DFT results

We ran r2SCAN on ReOsB3 (P6_3mc, no. 186) and found that its compression modulus is 358 GPa.
We ran r2SCAN+rVV10 on NaSiTe2 (P-1, no. 2) and found that its compression modulus is 16 GPa.